Task: estimate the PBE0-D3(BJ)//ωB97X-D3(BJ) result for an intermediate complex in the ligand exchange Ga(C$_2$H$_5$)$_2$F + Zn(C$_2$H$_5$)$_2$ → Ga(C$_2$H$_5$)$_3$ + Zn(C$_2$H$_5$)F in the gas phase (total spin 0, having both the existing and the new bonds) (remark: not checked against measurements).
Answer: 298 K enthalpy referenced to the isolated reactants -65.0 kJ mol⁻¹